DFT results

Compound	Symmetry	Functional	Formation energy [eV/atom]
ScAlN2	Cm	DFT (PBEsol)	-1.6